First-principles data

Task: estimate the LDA on r²SCAN geometries result for the antiphase boundary on (110) in InSb in F-43m (after sliding sideways from the ideal structure, under 3% tensile strain along the plane's normal, counting the work against that constant stress) (remark: not checked against measurements).
Answer: fault energy per unit area 187 mJ/m²